- ordered Ga₀.₅Al₀.₅Sb₀.₇₅As₀.₂₅ (space group Pm, #6): PET-OMat-S (machine-learned potential) volume per atom 28.4 Å3/atom
- Cu3In2AlO6 (space group C2/m): DFT (PBEsol) G_VRH 46.73 GPa, VRH-averaged elastic modulus E 126.7 GPa, VRH Poisson's ratio 0.356, aggregate compressional wave velocity V_P 5.863 km s⁻¹, transverse sound velocity v_t of the polycrystalline aggregate 2.776 km s⁻¹